Q: What does r2SCAN give for Ta3Ru3AgAl (Pmm2) (on the lattice of Mo3Ru3AgAl)?
A: The elastic-constant Debye temperature T_D is 366.2 K.

Task: estimate the PBEsol result for TiNbNi2Zn2 (P-3m1) (+0.75% biaxial strain in the (0001) plane).
Answer: density of electronic states g(E) within roughly 0.2 eV on either side of the Fermi level 0.468 states/eV per atom, E_strained − E_unstrained 1.298 meV atom⁻¹ and average in-plane stress (tensile positive) 2.760 GPa